We ran DFT (PBE) on Co6TaGeSi (space group P-6, #174) (collinear AFM, moments changing sign from one (0001) plane to the next) and found that its near-Fermi-level density of states (DOS, window half-width ≈ 0.2 eV) is 1.244 states/eV per atom and its maximum local spin moment is 0.000 μB.